crystal; space group; case; functional; remark; result; experiment
reidite-type HfSiO₄; -; biaxially strained by -1.2% in the (110) plane; HSE06; -; theoretical E_g 6.73 eV; unstrained HfSiO4 (amorphous): band gap = 6.0 eV
YInGa₂N₄; I-4; -; r2SCAN; -; cell volume per atom 13.9 Å^3/atom; -
Ga₂Al₃Sb₃As₂; Imm2; -; PBEsol; -; "aggregate compressional wave velocity V_P 4.734 km s⁻¹; speed of sound (shear waves, polycrystal) 2.691 km s⁻¹; Θ_D (elastic) 299.6 K"; -
LaAuGa₂; R-3m; biaxially strained by -3% in the (0001) plane; PBEsol; without LO-TO splitting; top zone-centre optical mode 204 cm-1; -
Ba₄SbBiO; I4mm; -; r2SCAN; -; formation energy per atom -1.75 eV/atom; -
CaTiIrIn; F-43m; -; r2SCAN; -; formation energy per atom -0.38 eV/atom; -
CaO₂; C2/c; +2% uniaxial deformation along [010]; HSE06; -; theoretical E_g^dir 5.339 eV; -
AlInW₂O₈; P-3m1; -; PBEsol; -; formation energy per atom -2.17 eV/atom; -
MgCd₅S₆; Cm; biaxially strained by -1.2% in the (010) plane; PBEsol; -; "wavenumber of the lowest-lying optical phonon at the Brillouin zone centre (negative if imaginary) 41.19 cm-1; mean electronic dielectric constant ε_∞ 5.862; static refractive index n(0) averaged over directions 2.421"; -
InSnF₅; Immm; biaxially strained by +1.5% in the (001) plane; HSE06; -; theoretical E_g^dir 4.004 eV; -
RuAl₅; P-3m1; -; r2SCAN; -; cell volume per atom 15.4 Å^3/atom; -
Ni₂In₂Sb; P-3m1; -; MACE-MPA-0 (machine-learned potential); -; formation energy per atom -0.11 eV/atom; -
MnAlF5; Immm; +2.4% biaxial strain in the (100) plane; DD-r2SCANH; -; magnetic moment 0.71 Bohr magnetons per atom; -
HgBe3S3Se; R3m; +2% uniaxial strain along [11-20]; PET-MAD-S 1.6+D3(BJ) (machine-learned potential); -; cell volume per atom 17.5 Å^3/atom; -
LiMgCuSn; F-43m; lattice fixed to that of LiMgPtSn; PBEsol; -; "e-ph coupling constant 0.246; electron mean free path (EMFP) at 300 K 17.73 nm"; -
Ba₃AlO₄F; I4/mcm; -; SevenNet-l3i5 (machine-learned potential); -; cell volume per atom 17.4 Å^3/atom; -